V_O defect in the interface region of Al<sub>2</sub>O<sub>3</sub> on Al<sub>0.25</sub>Ga<sub>0.75</sub>N(0001), 4.8 Å into the amorphous Al2O3 from interface 1, the Ga face, (0001), of Al0.25Ga0.75N against Al2O3, total charge +2, reaction: H in the O vacancy + H on a nearby anion → the vacancy + H2 by HSE06 + transition-state theory with a kT/h prefactor (remark: one path at one site in one model; not checked against measurements) → order of magnitude, log10(k/s⁻¹), of the forward rate with zero-point vibrational energy correction at 125 °C -0.8, order of magnitude, log10(k/s⁻¹), of the forward rate with zero-point vibrational energy correction at 400 °C 5.1, log10 k<sub>r</sub> (s⁻¹, ZPE-corrected, T = 125 °C) 9.3, log10 k<sub>r</sub> (s⁻¹, ZPE-corrected, T = 400 °C) 11.0
O vacancy near the interface of amorphous SiO<sub>2</sub> on single-layer MoS<sub>2</sub>, 4.5 Å into the amorphous SiO2 from interface 1, total charge 0, reaction: Si-Si + a free H atom → Si• + H-Si, or a bridge of H by HSE06+D3(BJ) + transition-state theory with a kT/h prefactor (remark: one path at one site in one model; may include a change elsewhere in the stack; not checked against measurements) → log10 k<sub>r</sub> (s⁻¹, ZPE-corrected, T = 125 °C) 5.5, log10 k<sub>r</sub> (s⁻¹, ZPE-corrected, T = 400 °C) 8.7
B at the Σ7 (111) twist grain boundary in fcc Cu, interstitial, 0.86 solute atoms per nm² by PBEsol + Landauer transport (remark: the same calculation in r2SCAN missed its lab check on pure metals' clean boundaries; the solute changed the boundary's structure; may not be converged) → ΔRA relative to the clean boundary 0.030 fΩ m², RA 0.136 fΩ m², 1 − T̄ (T̄ = mean electron transmission probability) 13.1 %, Landauer conductance per unit area 0.9684 ×10¹⁵ S/m²
C in Fd-3m, N on C's site next to S on C's site, charge +2, spin 1/2, about C3v symmetry, nucleus: C with 3 C at 1.52 to 1.53 Å and 1 S at 1.68 Å, 2.95 Å from the atom with the most spin, mean of 3 alike by DD-PBE0 on HSE06 geometries → ¹³C Fermi contact term a -6.02 MHz, dipolar part of the ¹³C hyperfine interaction, (A∥ − A<sub>iso</sub>)/2 1.46 MHz, local spin population from Voronoi analysis 0.006 electrons
Ru(chd)(CO)<sub>3</sub>* → Ru(cyclo[CH<sub>2</sub>CHCHCHCHCH])(CO)<sub>3</sub>* + H* on Ru(10-15) with 5.9 CO nm⁻² preadsorbed, 1.69 nm² cell, chd: 1,3-cyclohexadiene by harmonic transition-state theory on RPBE//rev-vdW-DF2 (remark: the barrier may be far too high, as the path may not begin at the reactant's lowest pose) → log10(k<sub>1</sub>/s⁻¹), forward step, T = 200 °C -8.4, log10(k<sub>1</sub>/s⁻¹), forward step, T = 300 °C -4.6, log10(k<sub>1</sub>/s⁻¹), forward step, T = 400 °C -1.9
cubic Y<sub>2</sub>O<sub>3</sub> in Ia-3, H<sub>i</sub>–O<sub>i</sub>, charge 0, spin 1/2, about C1 symmetry, nucleus: Y with 7 O at 2.25 to 2.47 Å, 2.47 Å from the atom with the most spin by HSE06 hybrid DFT (remark: this charge is never the stable one; the isotropic part lacks core polarization) → ⁸⁹Y isotropic hyperfine coupling constant -1.14 MHz, ⁸⁹Y dipolar hyperfine coupling constant T (A∥ = A<sub>iso</sub> + 2T) -1.50 MHz
initially bare α-Al2O3(0001), after replacing 2.9 O per nm² by S, cell area 1.37 nm² by r²SCAN+rVV10 (remark: a rebuilt layer, which a real surface needn't reach; from a provisional projection) → mean Al–O back-bond ICOHP on the unmodified surface (bonds that stay intact, surface Al later lifted and bonded to 1 added S) -5.75 eV, mean post-modification ICOHP of the unbroken back bonds to oxygen for a lifted surface aluminum atom bonded to 1 of the added sulfur atoms -5.80 eV
bare Ni(111) surface, ordered monolayer of the alcohol C10H5F17O (R-OH → RO* + ½ H2, R = 1H,1H,2H,2H-perfluorodecyl), 2.4 molecules per square nanometre, with 1 in the computational cell by BEEF-vdW on rev-vdW-DF2 geometries (remark: this kind of calculation missed its lab check; such changes were mostly too negative) → overlayer-induced change in work function ΔW -0.63 eV
hydroxylated h-La<sub>2</sub>O<sub>3</sub>(0001) with 10.0 OH/nm², reaction O-TiCl3* + H2O → O-TiCl2(OH)* + HCl (co-reactant's ligand exchange; following O-H* + TiCl4 → O-TiCl3* + HCl; the grafted Ti is bonded to one O and two OH of the surface), surface supercell of 1.20 nm² by transition-state theory on HSE06-D3(BJ)//r²SCAN+rVV10 (remark: r2SCAN+rVV10 missed its lab check on barriers; the barrier may be largely the molecule's release from another site; the products lie above the transition state) → base-10 logarithm of the per-site rate (s⁻¹, per free site) of barrier crossing from the gas at 1 Torr and 200 °C 2.8, base-10 logarithm of the per-site rate (s⁻¹, per free site) of barrier crossing from the gas at 1 Torr and 300 °C 2.8, base-10 logarithm of the per-site rate (s⁻¹, per free site) of barrier crossing from the gas at 1 Torr and 400 °C 2.9, log₁₀ of the first-order rate constant for reaction from the adsorbed state, in s⁻¹, at 100 °C 1.3, log₁₀ of the first-order rate constant for reaction from the adsorbed state, in s⁻¹, at 200 °C 4.0, log₁₀ of the first-order rate constant for reaction from the adsorbed state, in s⁻¹, at 300 °C 5.7
the first transition state in the aqueous cleavage of the Hf-N bond of HfF3-NHHf(OH)3 (a cluster model of the oxidised surface of a nitride of Hf) by HF with H3O⁺, 3 further explicit waters, etchant at 1 mol/L, its parts already together, a path on which the metal first binds the new group; at this point: Hf-F forms by B3LYP-D4/C-PCM → r(Hf–N_leaving) 2.268 Å, abs(ν<sub>imag</sub>) 126 cm^-1, length of the partially formed Hf-F bond 2.998 Å, attack angle relative to the bond to the leaving group 66 °
Pd2Al3 in P-3m1, D513 structure, in shear on (0001) along [-12-10], other stresses relaxed by GGA-PBEsol (remark: not checked against measurements; the indices depend on the axes' setting, which may be turned 180° about c from the usual one) → engineering shear strain γ<sub>m</sub> corresponding to the stress maximum 17.5 %
amorphous multicomponent oxide with In, Ga and Zn cations in a mole ratio of 3:1:1, Ga atom (neighbours O at 1.81, 1.83, 1.86 and 1.88 Å; nearest metal Zn at 3.01 Å), pristine structure from quench run 8 by LAK ΔSCF on r²SCAN geometries (remark: not checked against measurements; a learned potential made the glass) → gallium 2p core-level binding energy minus its mean value in the film without defects -0.38 eV